* low-density a-InGaZnO₄ model with ρ = 5.24 g·cm⁻³, In atom (bonded to 6 O; 2.80 Å from the defect) at interstitial H (charge +1; as a hydroxyl; nearest metals Zn at 2.4 Å, Zn at 2.4 Å, In at 2.7 Å, In at 2.7 Å and In at 2.7 Å): LAK on r2SCAN geometries (remark: such values missed their lab check, which had only other elements; a learned potential made the glass) indium-115 quadrupolar coupling C_Q -214 MHz